harmonic transition-state theory on rev-vdW-DF2 run on reaction Ni(CH3C(CH2)CH3)(tmeda)Cl* → Ni(tmeda)Cl* + CH3C(CH2)CH3* on Al/Ni-terminated NiAl(110), tmeda: tetramethylethylenediamine (remark: this method missed its lab check on barriers; further bonds break past the saddle) finished: log10 of the forward rate constant in s⁻¹ at 200 °C = 7.2, log10 of the forward rate constant in s⁻¹ at 300 °C = 8.3, log10 of the forward rate constant in s⁻¹ at 400 °C = 9.2, log10 of the site-normalized backward rate constant in s⁻¹ at unit coverages, 300 °C = -2.3